Ti₃NbPt₁₂ (space group No. 123), neutral antisite platinum on the titanium sublattice (PtTi) (site 1 of 2), 32-site supercell, all Δμ = 0 relative to the elemental phases
functional: DFT-PBEsol
remark: doubtful
formation energy: 2.7 eV

PbZrO₃ (space group No. 74), neutral antisite lead on the zirconium sublattice (PbZr), 30-site supercell, all Δμ = 0 relative to the elemental phases
functional: DFT-r2SCAN
formation energy: 8.3 eV

VW4Ge2Si8 (space group Fmm2), neutral Ge-on-W antisite (next to 3 Ge and 7 Si), 45-atom cell, from the pure elements
functional: r2SCAN+SOC
remark: doubtful: it includes the strain energy of another functional's geometry
formation energy: 4.6 eV

USb₂O₆ (space group No. 12), neutral oxygen vacancy (VO) (next to 1 U), 36-site supercell, all Δμ = 0 relative to the elemental phases
functional: MS-PBEl
remark: doubtful: it includes the strain energy of another functional's geometry
formation energy: 3.9 eV

Ti₃VN₄ (space group No. 65), neutral antisite vanadium on the titanium sublattice (site 1 of 2), 32-site supercell, all Δμ = 0 relative to the elemental phases
functional: DFT-PBEsol
formation energy: 1.6 eV

MgCdZn4O6 (space group Pm), neutral O vacancy (site 6 of 6), 24-atom cell, from the pure elements
functional: mBEEF
remark: doubtful: it includes the strain energy of another functional's geometry
formation energy: 3.5 eV

Cs2KCdF6 (space group C2/m), neutral Cd interstitial, 30-atom cell, from the pure elements
functional: DFT (LDA)
remark: doubtful: it includes the strain energy of another functional's geometry
formation energy: -3.9 eV

Ca₂AgZn₅ (space group No. 11), neutral zinc vacancy (VZn) (8-fold site), 32-site supercell, all Δμ = 0 relative to the elemental phases
functional: r2SCAN+SOC
formation energy: 1.1 eV

Y₈C₃Se₄O (space group No. 166), neutral selenium vacancy (VSe) (site 2 of 2), 32-site supercell, all Δμ = 0 relative to the elemental phases
functional: PET-OMAD-S (machine-learned potential)
formation energy: 4.1 eV

Sc₄BBrCl₄ (space group No. 12), neutral native boron interstitial (Bᵢ), 30-site supercell, all Δμ = 0 relative to the elemental phases
functional: DFT-HSE06
remark: doubtful: it includes the strain energy of another functional's geometry
formation energy: 1.1 eV

ZrPd2Sb (space group P63/mmc), neutral Zr vacancy, 32-atom cell, from the pure elements
functional: AM05
remark: doubtful: it includes the strain energy of another functional's geometry
formation energy: 3.1 eV

Ga₄NP₂As (space group No. 115), neutral antisite gallium on the arsenic sublattice (GaAs), 32-site supercell, all Δμ = 0 relative to the elemental phases
functional: SevenNet-l3i5+D3(BJ) (machine-learned potential)
formation energy: 1.1 eV

VTiCN (space group No. 160), neutral nitrogen vacancy (Vac_N) (next to 3 Ti and 3 V), 32-site supercell, all Δμ = 0 relative to the elemental phases
functional: PET-OMat-S (machine-learned potential)
formation energy: 1.5 eV

Ti₄RuCoCu₂ (space group No. 99), neutral antisite titanium on the ruthenium sublattice (TiRu), 32-site supercell, all Δμ = 0 relative to the elemental phases
functional: DFT-r2SCAN
remark: doubtful
formation energy: 0.2 eV

Mg5Pd4In4 (space group P-1), neutral Mg vacancy (site 1 of 2), 26-atom cell, from the pure elements
functional: PET-OMAD-S (machine-learned potential)
remark: doubtful: it relaxed to a cell whose proportions differ from the given one's by over 8%
formation energy: 1.4 eV

SnSi₂N₄ (space group No. 9), neutral lithium in an interstitial position (Liᵢ), 28-site supercell, all Δμ = 0 relative to the elemental phases
functional: DFT-HSE06
remark: doubtful: it includes the strain energy of another functional's geometry
formation energy: 1.8 eV

Zn₇SSe₆ (space group No. 44), neutral zinc vacancy (VZn) (site 4 of 4), 28-site supercell, all Δμ = 0 relative to the elemental phases
functional: DFT-r2SCAN
formation energy: 3.7 eV

InGa₆Sb₇ (space group No. 1), neutral antimony vacancy (VSb) (site 2 of 7), 28-site supercell, all Δμ = 0 relative to the elemental phases
functional: DFT-HSE06
remark: doubtful: it includes the strain energy of another functional's geometry
formation energy: 2.8 eV

YCu₂As₂ (space group No. 164), neutral arsenic vacancy (VAs), 30-site supercell, all Δμ = 0 relative to the elemental phases
functional: DFT-r2SCAN
formation energy: 2.3 eV

SrCaTi2O6 (space group I-42m), neutral Ti vacancy, 40-atom cell, from the pure elements
functional: SevenNet-0 (machine-learned potential)
formation energy: 14.2 eV

NiSe (space group No. 164), neutral selenium vacancy (VSe), Ni-rich environment, 36 atoms per supercell
functional: PET-OMat-S (machine-learned potential)
remark: doubtful: it includes the strain energy of another functional's geometry
formation energy: 1.9 eV

W₃MoS₅Te₃ (space group No. 156), neutral antisite molybdenum on the tungsten sublattice (MoW) (site 2 of 3), 36-site supercell, all Δμ = 0 relative to the elemental phases
functional: rVV10
formation energy: -0.3 eV

ZnAl₂SeTe₃ (space group No. 1), neutral antisite selenium on the aluminum sublattice (SeAl) (site 1 of 2), 35-site supercell, all Δμ = 0 relative to the elemental phases
functional: DFT-r2SCAN
formation energy: 3.3 eV

Pb₇SnS₆Se₂ (space group No. 2), neutral lead vacancy (VPb) (next to 3 S and 3 Se), 32-site supercell, all Δμ = 0 relative to the elemental phases
functional: DFT-r2SCAN
formation energy: 1.4 eV